Simulation summary

| crystal | space group | system | functional | absorption coefficient at 561 nm on HSE06's bands [per μm] | electronic permittivity by independent particles on HSE06's bands | Abbe number on HSE06's bands |
|---|---|---|---|---|---|---|
| Cu2Zn5BeAl2Se4S6 | C222 | wavelength: 561 | HSE06 with independent particles | 0 | 5.37 | 16.6 |